| Formula | Symmetry | Case | Method | Remark | Result |
|---|---|---|---|---|---|
| L12 Pt3In | Pm-3m | -1.6% uniaxial strain along [110] | LDA | - | density of states within about 0.2 eV of the Fermi level 0.725 states/eV per atom; mean Fermi velocity 4.048 10⁵ m/s; energy relative to the unstrained cell 3.140 meV/atom; uniaxial stress, positive in tension -4.114 GPa |
| orthorhombic MoPd4Ag intermetallic | Pmmm | - | PBEsol | - | density of states within about 0.2 eV of the Fermi level 0.594 states/eV per atom |
| monoclinic iron cobalt silicide FeCo3Si2 | C2/m | at 7.5 GPa | r2SCAN | - | density of states within about 0.2 eV of the Fermi level 0.501 states/eV per atom; spin polarisation near the Fermi level -34.22 %; largest spin moment on one atom 2.846 μB |
| FeCoPt4Ni4 | P4mm | - | rMS-RPBEl | - | density of states within about 0.2 eV of the Fermi level 0.904 states/eV per atom; spin polarisation near the Fermi level -55.73 %; largest spin moment on one atom 3.018 μB |
| PtIr2Ge4 | R-3m | - | r2SCAN+rVV10 | - | density of states within about 0.2 eV of the Fermi level 0.331 states/eV per atom |
| tetragonal FeCo2Ga3 intermetallic | P4/mmm | - | vdW-DF2 | doubtful: the cell isn't fully relaxed | density of states within about 0.2 eV of the Fermi level 0.827 states/eV per atom; spin polarisation near the Fermi level -45.84 %; largest spin moment on one atom 1.434 μB |
| rhombohedral BaNiCu2 intermetallic | R3m | - | HSE06 | - | density of states within about 0.2 eV of the Fermi level 0.375 states/eV per atom; mean Fermi velocity 6.975 10⁵ m/s |
| Y2FeC | Immm | +1% biaxial strain in the (001) plane | PBEsol | - | density of states within about 0.2 eV of the Fermi level 0.821 states/eV per atom; mean Fermi velocity 2.830 10⁵ m/s; spin polarisation near the Fermi level 6.20 %; largest spin moment on one atom 0.933 μB; energy relative to the unstrained cell 2.684 meV/atom; mean in-plane stress, positive in tension 2.113 GPa |